## LaHfNbN3 [P21/m], (100) surface, 11.1 Å film
DFT-HSE06 results
workfunction: 3.05 eV

## SiBiTe3, Pb substituting for Bi in a sheet, 1 in 6
r2SCAN+rVV10 results
remark: doubtful
workfunction: 5.44 eV

## Au2In3 [P63/mmc], (0001) surface, 13.2 Å film
mBEEF results
workfunction: 3.98 eV

## BaSrAu4 [P6/mmm], (11-20) surface, 9.5 Å film
TASK results
workfunction: 2.54 eV